Simulation summary

PET-OMat-S (machine-learned potential) run on Hf₄MnPd₃ [#123] finished: elastic constant C44 = 44.28 GPa, Poisson's ratio (Hill average) = 0.395, longitudinal speed of sound in a polycrystal = 3.858 km/s, transverse speed of sound in a polycrystal = 1.608 km/s, elastic Debye temperature = 208.1 K